Calculated properties

formula & space group & theory & shear modulus [GPa] & tensile modulus [GPa] \\
\hline
BiCuP2Te6 & R-3 & r2SCAN+rVV10 & 13 & 33 \\